First-principles data

Task: estimate the r2SCAN on r2SCAN+rVV10 geometries result for a surface Y atom (bonded to 3 O and 4 F; 1.2 Å below the surface's top heavy atom; one of 5 alike) of fluorinated bixbyite Y2O3(111), with 9.3 F per nm² (remark: one of several forms of this termination).
Answer: net Bader charge of the yttrium atom in the ground state 2.28 e, Bader charge of Y with the core hole (hole charge included) 2.62 e and range of initial-state Y 3d5/2 core-level shifts among like atoms (max − min) 0.20 eV